Crystal & Symmetry & System & Functional & Remark & Magnetic moment [μB per atom] \\
\hline
TiVRuSn & F-43m & - & r2SCAN meta-GGA & - & 0.75 \\
K2VBr6 & - & (111)-oriented film, about 12 Å thick (on the ordered crystal's own axes), with Rb for the outermost K & GGA-PBEsol & - & 0.11 \\
MoTlOI4 & C2 & two-dimensional crystal, 1 layer & r2SCAN meta-GGA & not the ground state & 0.14 \\
BaVS3 & Cmc21 & (110) surface, 5.7 Å film & r2SCAN meta-GGA & doubtful: this method may have relaxed the cell to another structure than the given one & 0.20 \\